| crystal | system | method | remark | result |
|---|---|---|---|---|
| H-covered AlN(000-1) surface | neutral Sb atom on N's site, 3/4-monolayer H on the top-layer atoms, 1.00 nm² in-plane cell | r2SCAN+rVV10 | this method missed its lab check; includes a rearrangement of the surface | segregation energy from the fifth atomic layer to the top atomic layer (a covered site) (negative if favourable) -4.15 eV; segregation energy from the fifth atomic layer to the top atomic layer (a threefold site) (negative if favourable) -5.64 eV; ΔE_seg from layer 5 to layer 3 (negative = favourable) -0.31 eV |
| outward diffusion of N at the Sc-terminated ScSi(010) surface | axes c < a < b, the most weakly bound atom of an adsorbed layer of 10.3 N atoms/nm² (6 per cell), with the others left on the surface, from its most stable site up to 2.15 Å deep to that on the surface | RPBE + harmonic transition-state theory on rescaled rev-vdW-DF2 geometries and vibrations | not checked against measurements | log₁₀ k (T = 200 °C, k in s⁻¹) -0.6; log₁₀ k (T = 300 °C, k in s⁻¹) 1.8; log₁₀ k (T = 400 °C, k in s⁻¹) 3.4 |